DFT results

r2SCAN+rVV10 gives a neutral Se vacancy (next to 3 Mo) in WMoSe4 [P-6m2] (under -1.2% of biaxial strain in the (0001) plane, 24-atom cell, from the pure elements) (remark: doubtful: it includes the strain energy of another functional's geometry) a formation enthalpy of 2.9 eV.
SevenNet-0 (machine-learned potential) predicts that V_O[0] (next to 2 Sb and 1 Zn) in schafarzikite-type ZnSb2O4 (28-atom cell, from the pure elements) has a formation enthalpy of 3.4 eV.
PBE+D3(BJ) predicts that a neutral Bi-on-Se antisite (6-fold site) in BiSb3Se2Te4 [Cm] (30-atom cell, from the pure elements) has a formation enthalpy of 1.5 eV.
GGA-PBE predicts that Si_Ge[0] (site 1 of 3) in Ge3 N4 O2 Si1 [P1] (30-atom cell, from the pure elements) (remark: doubtful: it includes the strain energy of another functional's geometry) has a formation enthalpy of -2.7 eV.
GGA-PBEsol predicts that a neutral Se-on-S antisite in Zn2SSe [P3m1] (36-atom cell, from the pure elements) has a formation enthalpy of 0.3 eV.
MACE-MPA-0 (machine-learned potential) gives a neutral Ni vacancy (next to 4 Co and 8 Ni) in MnCoNi6 [P4/mmm] (32-atom cell, from the pure elements) a formation enthalpy of 1.8 eV.
GGA-PBE predicts that a neutral Ca-on-Zn antisite in CaHfIrZn [F-43m] (32-atom cell, from the pure elements) (remark: doubtful: it includes the strain energy of another functional's geometry) has a formation enthalpy of 2.0 eV.
revPBE+D3(BJ) predicts that V_N[0] (site 4 of 6) in Al1 Ga1 In4 N6 [P3m1] (36-atom cell, from the pure elements) (remark: doubtful: it includes the strain energy of another functional's geometry) has a formation enthalpy of 2.0 eV.
MACE-MPA-0 (machine-learned potential) gives V_O[0] (next to 2 Hf) in Ba2 Hf1 O6 Zr1 [P4/mmm] (30-atom cell, from the pure elements) a formation enthalpy of 6.4 eV.
PBE+D3(BJ) predicts that Cd_Mg[0] in Cd1 Mg2 O4 Zn1 [P4/mmm] (32-atom cell, from the pure elements) has a formation enthalpy of 3.1 eV.
GGA-PBEsol gives a neutral W vacancy (8-fold site) in W5Ge3 [P63/mcm] (32-atom cell, Ge-rich) a formation enthalpy of -1.1 eV.
PET-MAD-S 1.6 (machine-learned potential) gives V_Si[0] (next to 2 Mo, 3 Nb and 4 Pd) in Mo1 Nb1 Pd2 Si2 [Pmn21] (24-atom cell, from the pure elements) a formation enthalpy of 2.4 eV.